First-principles data

compound & symmetry & case & method & remark & result \\
\hline
Ca$_5$Ge$_3$H & #140 & applied [100]–[001] shear of +4.5% & PBE & doubtful & electronic DOS in a window of about ±0.4 eV centered on the Fermi energy 0.426 states/eV per atom \\
Fe2Au3 & I4/mmm & - & PBE & - & enthalpy of formation 0.11 eV atom⁻¹ \\